Simulation summary

interstitially incorporated Pt in amorphous Al2O3, lowest-energy site per supercell, averaged over supercells
functional: r2SCAN+rVV10 on r2SCAN geometries
remark: not checked against measurements; a learned potential made the glass; charge or spin leaves the guest in some cells; an electronic state is unsure; inside a band
transition level above valence band (+4/+3): -0.72 eV

chlorine-on-oxygen substitutional defect in amorphous indium-gallium-zinc oxide (In:Ga:Zn molar ratio of 1:1:2), O site coordinated by two In (2.04, 2.17 Å) and two Zn (2.07, 2.10 Å) in the pristine host
functional: HSE06 hybrid DFT
remark: a learned potential made the glass; not checked against measurements; one site in one model; includes a lasting rearrangement of the glass
Fermi level, counted upwards from the conduction band minimum, at which the ion takes two electrons and parts into a neutral O vacancy and a distant ion (charge +1): 0.62 eV

InGaZnO4 (amorphous, quench rate = 270 K/ps), Ga atom (bonded to 5 O; 3.35 Å from the defect) at interstitial H (charge +1; as a hydroxyl; nearest metals Ga at 2.4 Å, Zn at 2.5 Å, Ga at 3.2 Å, Ga at 3.3 Å and In at 3.4 Å)
functional: r2SCAN meta-GGA
remark: such values missed their lab check; a learned potential made the glass; the sign means little, as η is near 1
quadrupole coupling C_Q of ⁷¹Ga: -19.6 MHz
field-gradient asymmetry η: 1

O_i in a-In-Zn-O (In:Zn = 5:1), at a site where it sits at charge 0 as a peroxide ion, one O bonded to Zn at 2.02 and 2.04 Å and In at 2.26 Å, the other O to In at 2.14 and 2.15 Å
functional: HSE06 hybrid DFT
remark: a learned potential made the glass; not checked against measurements, and a related check on crystals missed; the RPA puts such levels lower in energy; one site in one model; includes a lasting rearrangement of the glass
transition level below conduction band (0/-2): 0.52 eV

In-Zn-O in the amorphous phase (In:Zn at. ratio 1:2), O atom (bonded to 4 Zn; 2.91 Å from the defect) at an O vacancy holding two H (charge 0; as two H on metals; the missing O was bonded to 1 In and 3 Zn; nearest metals Zn at 1.8 Å, In at 1.8 Å, Zn at 2.2 Å, Zn at 2.7 Å and In at 3.2 Å)
functional: HSE06 on r2SCAN geometries
remark: such values missed their lab check; a learned potential made the glass
quadrupole coupling C_Q of ¹⁷O: 1.63 MHz

Sr-Hf co-doped wurtzite AlN with 12.5% Sr and 12.5% Hf on the cation sites, fully relaxed Al36Sr6Hf6N48 supercell, one special quasi-random structure
functional: DFT-LDA
remark: the same calculation in r2SCAN+rVV10 missed its lab check
optical permittivity perpendicular to c: 5.37
optical permittivity along c: 5.55

Ru (P63/mmc), randomly placed Ar atoms on Ru sites, 3.1 per 100 lattice sites
functional: DFT (PBEsol)
typical distance from Ar to the nearest Ar: 3.25 Å
typical distance from Ar to the nearest Ru: 2.56 Å
typical distance from Ru to the nearest Ru: 2.59 Å

In2O3 (Ia-3) with I on 4.17% of the O sites (1.9×10²¹ cm⁻³), periodic array of neutral dopants, at the undoped r2SCAN lattice
functional: r2SCAN meta-GGA
remark: not checked against measurements
mean linear lattice strain if the cell were freed: 1.861 %
linear lattice strain per dopant density: 9.75 Å³
computed change in the band gap from the dopants' lattice strain alone: -0.317 eV

monolayer MoS2 capped with amorphous HfO2, O atom (bonded to 3 Hf at 2.07 to 2.24 Å; 0.0 Å from the defect's centre; 1.5 Å into the amorphous HfO2 from the interface) at an O dangling bond (backed by three Hf) (charge -1; 1.5 Å into the amorphous HfO2 from the interface) in a stack
functional: PBEsol ΔSCF on HSE06+D3(BJ) geometries
remark: atoms' shifts narrowly missed their lab check; one small model of the interface
core-level O 1s binding-energy shift (relative to the same atom without the defect): -2.23 eV
initial-state part of the O 1s shift (relative to the same atom without the defect): -1.48 eV
final-state (screening) part of the O 1s shift (relative to the same atom without the defect): -0.75 eV

R3m InGaZnO4 with 11.1% of the Zn atoms replaced by Ta (1.4×10²¹ cm⁻³), Ga and Zn ordered into separate layers, periodic C_1h impurity centers in the neutral charge state, lattice vectors from r2SCAN before doping, SOC off
functional: LAK on r2SCAN geometries
remark: the same calculation in HSE06 missed its lab check; another form is close in energy, and other methods may prefer it
optical effective mass along c (undoped host with as many electrons in rigid bands): 0.957 m_e
optical effective mass perpendicular to c (undoped host with as many electrons in rigid bands): 0.535 m_e

Si(100)-(2×1):H (one H per dimer atom), reaction Si-H* + InCp → Si-In* + CpH (ligand exchange on a hydrogen-ended surface), cell area 1.18 nm²
functional: r2SCAN+rVV10
length of the new In-Si bond in the product: 2.76 Å

amorphous phase of In-Ga-Zn-O with 2:3:1 cation stoichiometry, O atom (bonded to 1 In and 3 Ga at 1.89 to 2.47 Å), quenched sample no. 3, free of defects
functional: r2SCAN meta-GGA
remark: such values missed their lab check; a learned potential made the glass
quadrupole coupling C_Q of ¹⁷O: -2.39 MHz
field-gradient asymmetry η: 0.46